Computed values

compound & space group & case & functional & cell parameter a [Å] & unit-cell parameter c [Å] & crystal density [g/cc] & average nearest-neighbor distance ⟨d_NN⟩ [Å] & minimum first-shell coordination distance d_min of P [Å] & longest P–neighbour distance in the first coordination sphere [Å] \\
\hline
Al2PBi & R3m & -0.75% biaxial strain in the (11-20) plane & GGA-PBE & 4.180 & 20.62 & 4.662 & 2.478 & 2.378 & 2.511 \\